DFT (r2SCAN) gives Pt11ZnGe24 (platinum zinc germanide) (space group P2/m, No. 10) a volume of 17.8 Å³/atom. hybrid DFT (HSE06) predicts that Al2GeTe (space group R-3m, No. 166) has a calculated least direct gap of 0.63 eV. DFT (r2SCAN) predicts that Ti5Ga3 intermetallic (space group I4/mcm, No. 140) (remark: the magnetic order is undecided) has a largest atomic moment of 0.74 μB, a magnetisation of 0.00 T, a size of the spin polarisation at Fermi level of 0.00 % and a lead of parallel spins over the best other order of -1 meV per magnetic atom. DFT (r2SCAN) gives the (010) surface of HfZrIr (space group Pnma) (remark: on (010), next to Hf and Zr) a barrier to splitting adsorbed H2O in r2SCAN of 0.24 eV and a transition-state energy for splitting H2O in r2SCAN of -0.839 eV. DFT (r2SCAN) predicts that Cu2ZnO4 (copper zinc oxide) (space group I4_1/amd, No. 141) has a formation energy of -0.90 eV/atom. an estimate of Ce³⁺'s light (r2SCAN+U ΔSCF and a learned potential's force constants) predicts that LaCsP2S6 (space group P2_1/c, No. 14) has an estimated Stokes shift of Ce³⁺ of 0.21 eV and an estimated width of each of Ce³⁺'s two emission bands at 300 K of 178 meV. DFT (r2SCAN) gives TmIrO4 (thulium iridium oxide) (space group P2_1/c, No. 14) (remark: 4f moments left out) a magnetic moment of 0.00 μB/atom. DFT-PBEsol predicts that Hf2PdSb3 (hafnium palladium antimonide) (space group P-4m2, No. 115) has a volume of 21.5 Å³/atom. the study of doping limits (r2SCAN, against HSE06's band edges) gives ScGaO3 (scandium gallium oxide) (space group R-3, No. 148) a n-type doping limit below the conduction-band bottom of 1.71 eV and a p-type doping limit above the valence-band top of 1.37 eV. hybrid DFT (HSE06) gives RbO6 (space group C2/c, No. 15) a calculated least direct gap of 0.49 eV. DFT-PBEsol gives Chevrel Mo3Se4 a mean surface energy of the equilibrium shape of 0.40 J/m², a flatness of the equilibrium shape of 1.03, an elongation of the equilibrium shape of 1 and a formation energy of a 5 nm particle of -0.475 eV per atom. HSE06+D3 gives SnCdSbP (space group Cc, No. 9) a formation energy of -0.05 eV/atom.